ScFeAl₅ (space group P4/mmm); DFT-r2SCAN; modulus of elasticity in shear 74.3 GPa; Young modulus 178 GPa; Poisson's ratio 0.20; calculated density 3.43 g/cm^3; B 97.4 GPa; universal anisotropy index A^U 0.17